Calculated properties

α-cristobalite SiO2(101) with 4.9 single silanols per nm², band of the symmetric Si-N stretch of N bonded to two C and Si (mixed with the Si-C stretch of CH3 bonded to Si; symmetric N-C stretch of CH3 bonded to N; one mode per cell) at the reacting site after the step O-H* + SiMe2(NMe2)2 → O-SiMe(NMe2)2* + CH4, 1.6 nm² cell | rev-vdW-DF2 (remark: not checked against measurements; the product may have lower forms; less sure, as it couples to atoms that were held) | per-cell infrared absorption intensity for light polarized normal to the surface 0.0 km/mol
monoclinic hafnium dioxide [P2₁/c, monoclinic], complex formed by a S-for-O substitution and an In-for-Hf substitution (SO–InHf), charge 0, spin 1/2, on the O site with 3 Hf at a mean 2.08 Å, about C1 symmetry, nucleus: S with 1 In at 2.36 Å, 2 O at 2.36 to 2.62 Å and 3 Hf at 2.46 to 2.84 Å, part of the defect and with the most spin | DD-PBE0 on HSE06 geometries (remark: this charge is never the stable one) | quadrupole coupling constant (QCC) eQV_zz/h for sulfur-33 -28.8 MHz | net unpaired spin inside the atomic Voronoi polyhedron 0.472 electrons